| Formula | Symmetry | Case | Functional | Remark | E$_b$(solute–vacancy), with E$_b$ > 0 for attraction [eV] |
|---|---|---|---|---|---|
| RhSi (rhodium silicide) | Pnma, No. 62 | vacancy-assisted Pt migration, Si-site species + V_Si pair, cell setting with b < a < c | r²SCAN | not checked against measurements | 0.52 |
| VN (vanadium nitride) | P$\bar{6}$m2, No. 187 | vacancy-assisted Re migration, substituting for V, as a complex with a vacant V site | RPBE on r2SCAN geometries | not checked against measurements | 0.46 |
| NbN (niobium nitride) | P$\bar{6}$m2, No. 187 | vacancy-assisted Bi migration, on the N sublattice, in a pair with one N vacancy | r²SCAN | not checked against measurements | 0.56 |
| Ru$_2$Al$_3$ | I4/mmm, No. 139 | vacancy-assisted Ni migration, on the Ru sublattice, in a pair with one Ru vacancy | PBEsol on r2SCAN geometries | not checked against measurements | 0.23 |